DFT-PBEsol gives tetragonal AgInS2 a shear modulus (VRH average) of 16.28 GPa, a VRH Young's modulus of 44.97 GPa, a C11 of 75.53 GPa, a C12 of 57.24 GPa and a C13 of 56.80 GPa.